Computed values

cubic CaHfF6 / DFT-PBE / net magnetic moment μ 0.00 Bohr magnetons per atom
hexagonal SrTl2 (P63/mmc, #194) / DFT-PBE / net magnetic moment μ 0.00 Bohr magnetons per atom